First-principles data

GaScSi2O7 (space group C2) by DFT-PBE -> lowest optical phonon at the zone centre (negative if imaginary) 144.9 cm⁻¹
CdSc2SnO6 (space group P-6m2) by DFT (LDA) -> lowest optical phonon at the zone centre (negative if imaginary) -221.3 cm⁻¹
LuBiAl2O6 (space group P4/mmm), at 5 GPa by DFT-PBE -> lowest optical phonon at the zone centre (negative if imaginary) -252.2 cm⁻¹
Ga2AlBAs4 (space group P3m1), -1.5% uniaxial strain parallel to [1-100] by PET-OMAD-S (machine-learned potential) -> lowest optical phonon at the zone centre (negative if imaginary) 46.78 cm⁻¹
ThCr2Si2-type LaPd2As2, (001)-plane biaxial strain: +2%, cell clamped out of plane by DFT-PBE -> lowest optical phonon at the zone centre (negative if imaginary) 17.03 cm⁻¹
WMoS2Te2 (space group P-6m2) by DFT (LDA) -> lowest optical phonon at the zone centre (negative if imaginary) 28.91 cm⁻¹
hexagonal diamond Si, +1% uniaxial strain parallel to [1-100] by DFT (LDA) -> lowest optical phonon at the zone centre (negative if imaginary) 98.93 cm⁻¹
GaAlNSb (space group P-6m2) by SevenNet-0 (machine-learned potential) -> lowest optical phonon at the zone centre (negative if imaginary) -285.7 cm⁻¹
RbYS2 (space group R-3m), biaxial ε∥ = +1%, (11-20) plane by DFT-PBEsol -> lowest optical phonon at the zone centre (negative if imaginary) 74.88 cm⁻¹
CdCuO2 (space group P4/mmm) by rev-vdW-DF2 -> lowest optical phonon at the zone centre (negative if imaginary) -185.7 cm⁻¹
NbSi4C3Ge2 (space group P3m1) by GFN1-xTB (tight binding) -> lowest optical phonon at the zone centre (negative if imaginary) -34.69 cm⁻¹
WMo2Pt6 (space group C2/m) by EAM (force field) -> lowest optical phonon at the zone centre (negative if imaginary) 40.17 cm⁻¹
ordered MoSe0.5Te1.5 (space group P3m1), +1% uniaxial strain parallel to [11-20] by PBE+D3(BJ) -> lowest optical phonon at the zone centre (negative if imaginary) 30.41 cm⁻¹
Sr2PtTeO6 (space group I4/m) by SevenNet-l3i5 (machine-learned potential) -> lowest optical phonon at the zone centre (negative if imaginary) -78.13 cm⁻¹
MoSnS3Se (space group P3m1) by rVV10 -> lowest optical phonon at the zone centre (negative if imaginary) 26.32 cm⁻¹
Sc2InGaS6 (space group P-3m1) by AM05 -> lowest optical phonon at the zone centre (negative if imaginary) 28.27 cm⁻¹
KLaRu2O6 (space group Amm2), biaxial ε∥ = +1.2%, (001) plane by MACE-MPA-0 (machine-learned potential) -> lowest optical phonon at the zone centre (negative if imaginary) 86.54 cm⁻¹
SnGe (space group P63mc) by DFT-PBE -> lowest optical phonon at the zone centre (negative if imaginary) 34.83 cm⁻¹
Mn2Fe2N (space group Cmmm) by PET-OMat-S (machine-learned potential) -> lowest optical phonon at the zone centre (negative if imaginary) 75.27 cm⁻¹
VTe2, sheet by MACE-MPA-0 (machine-learned potential) -> lowest optical phonon at the zone centre (negative if imaginary) 79.87 cm⁻¹
Fe4GaS8 (space group F-43m) by PET-OMat-S (machine-learned potential) (remark: not the ground state) -> lowest optical phonon at the zone centre (negative if imaginary) 125.7 cm⁻¹
Rh2O3 (space group R-3c), (0001)-plane biaxial strain: +3%, cell clamped out of plane by DFT-PBE -> lowest optical phonon at the zone centre (negative if imaginary) 174.5 cm⁻¹
SrAl2ZrO6 (space group R32) by SevenNet-0+D3(BJ) (machine-learned potential) -> lowest optical phonon at the zone centre (negative if imaginary) -224.0 cm⁻¹
ordered W0.5Mo0.5Se2 (space group P-6m2), biaxial ε∥ = +4.5%, (0001) plane by vdW-DF-C09 -> lowest optical phonon at the zone centre (negative if imaginary) 19.26 cm⁻¹